non-crystalline InGaZnO₄ formed by cooling at 270 kelvin per picosecond, O atom (bonded to 3 In and 1 Zn; 3.32 Å from the defect) at an O vacancy holding one H (charge +1; as H on metal; the missing O was bonded to 2 In and 2 Ga; nearest metals Ga at 1.8 Å, In at 2.1 Å, Ga at 2.3 Å, In at 2.5 Å and In at 3.6 Å); r²SCAN (remark: such values missed their lab check; a learned potential made the glass; the sign means little, as η is near 1); C_Q (e²qQ/h) of ¹⁷O: -1.91 MHz; asymmetry ηQ of the quadrupole coupling tensor: 0.95